Q: What does DFT-PBE give for indium oxide (In2O3) [C2/m, monoclinic]?
A: The mean first-shell distance ⟨R⟩ for the In site is 2.185 angstrom.

Q: What does PBE+D3(BJ) give for ZnSn2CaO4 [P4mm, tetragonal] (remark: doubtful)?
A: The electron effective mass m* is 0.79 m₀.